First-principles data

rMS-RPBEl predicts that Sc2PtCu2 in I4/mmm has a DOS near E_F (about ±0.2 eV) of 0.369 states/eV per atom.

DFT (PBEsol) gives Zr3Ru2Pt in P4/mmm, tetragonal (+3% equibiaxial strain in (001)) a DOS near E_F (about ±0.2 eV) of 0.893 states/eV per atom and a mean in-plane normal stress in the tension-positive convention of 3.532 GPa.

DFT (LDA) predicts that ReFe2Al in F-43m has a DOS near E_F (about ±0.2 eV) of 0.909 states/eV per atom, an average Fermi velocity of 2.051 10⁵ m/s, a spin polarization P close to the Fermi level of -26.49 % and a largest atomic spin magnetic moment of 1.705 μB.

PBEsol+SOC predicts that Co4Cu in I4/m, tetragonal has a DOS near E_F (about ±0.2 eV) of 0.982 states/eV per atom, a largest atomic spin magnetic moment of 1.618 μB and a highest atom-resolved orbital moment m_L in absolute value of 0.077 μB.

DFT (LDA) predicts that Hf3FeIr2 in P4/mmm, tetragonal (-1.2% equibiaxial strain in (001)) (remark: doubtful) has a DOS near E_F (about ±0.2 eV) of 0.888 states/eV per atom.

vdW-DF2 predicts that MgCoGe in P4/nmm, tetragonal has a DOS near E_F (about ±0.2 eV) of 0.775 states/eV per atom, a G_Hill of 37.13 GPa, a VRH-averaged elastic modulus E of 96.42 GPa, an elastic constant C11 of 132.7 GPa, an elastic constant C12 of 36.53 GPa and an elastic constant C13 of 59.74 GPa.

hybrid DFT (HSE06) gives MnNiSn in F-43m, cubic a DOS near E_F (about ±0.2 eV) of 0.440 states/eV per atom, a spin polarization P close to the Fermi level of -19.57 % and a largest atomic spin magnetic moment of 4.110 μB.

v2-sregTM gives Co7Al in Fm-3m, cubic (+0.8% equibiaxial strain in (001)) a DOS near E_F (about ±0.2 eV) of 0.682 states/eV per atom, a spin polarization P close to the Fermi level of -40.92 % and a largest atomic spin magnetic moment of 1.657 μB.

optB88-vdW gives Ti2Se3 in R-3m, rhombohedral a DOS near E_F (about ±0.2 eV) of 1.097 states/eV per atom.

r2SCAN+SOC gives Pd7Sn3 in C2/m (+2% biaxial strain in the (001) plane) a DOS near E_F (about ±0.2 eV) of 0.409 states/eV per atom.

DFT (r2SCAN) predicts that rhenium ditelluride (ReTe2) in P-6m2, hexagonal has a DOS near E_F (about ±0.2 eV) of 0.678 states/eV per atom.

vdW-DF-C09 predicts that Ti2PtSe6 in C2/m, monoclinic (at 3 GPa) has a DOS near E_F (about ±0.2 eV) of 0.238 states/eV per atom.

DFT (LDA) gives Ca2IrGaO6 in C2/m, monoclinic (remark: doubtful: the cells may be in different spin or electronic states, so their differences needn't come from the stated change) a DOS near E_F (about ±0.2 eV) of 0.715 states/eV per atom.

r2SCAN+rVV10 predicts that MoSn2S4Se2 in C2/m, monoclinic has a DOS near E_F (about ±0.2 eV) of 0.191 states/eV per atom, a spin polarization P close to the Fermi level of 66.16 % and a largest atomic spin magnetic moment of 1.645 μB.

rVV10 gives TiSnTaS6 in R3 (+1.6% biaxial strain in the (0001) plane) a DOS near E_F (about ±0.2 eV) of 0.231 states/eV per atom, an E(ε) − E(0) of 4.903 meV per atom and a mean in-plane normal stress in the tension-positive convention of 2.200 GPa.

DFT (r2SCAN) gives CaTiIrAl in P4/nmm (remark: doubtful: the average over energy may be far from the value at the Fermi level itself, and can even change the other way) a DOS near E_F (about ±0.2 eV) of 0.198 states/eV per atom.

r2SCAN+rVV10 gives Mg2Ge2Se3Te3 in Cm, monoclinic (-1% equibiaxial strain in (001)) a DOS near E_F (about ±0.2 eV) of 0.116 states/eV per atom, an E(ε) − E(0) of 1.010 meV per atom and a mean in-plane normal stress in the tension-positive convention of -0.620 GPa.

hybrid DFT (HSE06) predicts that Y2AuCu in Pmc2_1, orthorhombic has a DOS near E_F (about ±0.2 eV) of 0.539 states/eV per atom.

vdW-DF gives Cu5Ir in Cmmm, orthorhombic a DOS near E_F (about ±0.2 eV) of 0.485 states/eV per atom.

r2SCAN+rVV10 predicts that Ca2Ni3Ga in R-3m, rhombohedral has a DOS near E_F (about ±0.2 eV) of 0.508 states/eV per atom.

DFT (LDA) gives BaMg2LaFe in P4/mmm a DOS near E_F (about ±0.2 eV) of 0.920 states/eV per atom.

hybrid DFT (HSE06) predicts that Cu4SnSb in P4mm, tetragonal has a DOS near E_F (about ±0.2 eV) of 0.259 states/eV per atom, a G_Hill of 35.08 GPa, a VRH-averaged elastic modulus E of 93.27 GPa, an elastic constant C11 of 129.4 GPa, an elastic constant C12 of 59.94 GPa and an elastic constant C13 of 70.63 GPa.

DFT (LDA) gives Au2NiSn in R3m, rhombohedral (under +5.4% shear between [1-100] and [0001]) a DOS near E_F (about ±0.2 eV) of 0.550 states/eV per atom and an average Fermi velocity of 6.085 10⁵ m/s.

DFT (PBEsol) predicts that Fe4Co2PtNi3 in Amm2, orthorhombic has a DOS near E_F (about ±0.2 eV) of 0.800 states/eV per atom, a spin polarization P close to the Fermi level of -40.39 % and a largest atomic spin magnetic moment of 2.715 μB.

rMS-RPBEl gives InGe2Te3 in Immm, orthorhombic (+1.5% equibiaxial strain in (001)) a DOS near E_F (about ±0.2 eV) of 0.381 states/eV per atom.

rSCAN gives WC-type niobium mononitride (at 1.5 GPa) a DOS near E_F (about ±0.2 eV) of 0.093 states/eV per atom.

DFT (r2SCAN) gives Mo2WRu4Co in C2/m, monoclinic (at 10 GPa) a DOS near E_F (about ±0.2 eV) of 0.791 states/eV per atom.

DFT (r2SCAN) gives TiFe2Al in P4/mmm a DOS near E_F (about ±0.2 eV) of 0.627 states/eV per atom, an average Fermi velocity of 2.241 10⁵ m/s, a spin polarization P close to the Fermi level of -85.73 %, a largest atomic spin magnetic moment of 0.759 μB and an orbital magnetic moment of the most magnetic element of 0.021 μB.

rev-vdW-DF2 predicts that Cu2NiSn in P4/mmm (-3% uniaxial strain along [110]) has a DOS near E_F (about ±0.2 eV) of 0.421 states/eV per atom and an average Fermi velocity of 7.309 10⁵ m/s.

vdW-DF2 predicts that Ge2Se3 in R-3, rhombohedral has a DOS near E_F (about ±0.2 eV) of 0.655 states/eV per atom.

MS0 gives Ag2Al in Pmmn, orthorhombic (-1.5% equibiaxial strain in (001), other strain components zero) a DOS near E_F (about ±0.2 eV) of 0.305 states/eV per atom.

DFT (r2SCAN) predicts that In4PSb3 in R3m, rhombohedral (under uniaxial strain of -1.5% in the [0001] direction) has a DOS near E_F (about ±0.2 eV) of 0.039 states/eV per atom, an E(ε) − E(0) of 1.854 meV per atom and a tension-positive uniaxial stress of -1.193 GPa.